Computed values

| Compound | Symmetry | Theory | Result |
|---|---|---|---|
| tetragonal LiSr2Nb3O10 | I-4m2, no. 119 | HSE | theoretical minimum direct energy gap 3.42 eV |
| orthorhombic LiZnI3 | Cmc2_1, no. 36 | HSE06+D3 | theoretical minimum direct energy gap 4.02 eV; theoretical E_gap with SO coupling 3.65 eV; mass per unit volume 4.88 g/cm3; E_compound − E_competing phases 8 meV atom⁻¹ |
| triclinic Sr4SnN4 | P-1, no. 2 | HSE | theoretical minimum direct energy gap 1.76 eV; theoretical E_gap with SO coupling 1.67 eV |
| monoclinic K5BaTaP4 | Cc, no. 9 | HSE | theoretical minimum direct energy gap 1.96 eV; theoretical E_gap with SO coupling 1.89 eV; mass per unit volume 2.97 g/cm3; E_compound − E_competing phases -50 meV atom⁻¹ |